DFT results

compound, space group, case, theory, result
N6 Re3 Sc1, "P6₃22, No. 182", -, DFT (r2SCAN), shear modulus G 139 GPa; Young's modulus of elasticity 344 GPa
Ga2 In2 O11 V2, "P321, No. 150", -, G₀W₀@r2SCAN, calculated Eg (G0W0) 5.10 eV
MnFeGa2, P4/mmm, -, DFT (r2SCAN), D_calc 7.74 g cm⁻³; formation energy with respect to competing phases -2 meV per atom; E_coh 3.58 eV per atom; Fermi-level density of states 0.44 per eV per atom
CuBe3, R3m, (10-14) surface, DFT (r2SCAN), γ_surf 2.5 J m-2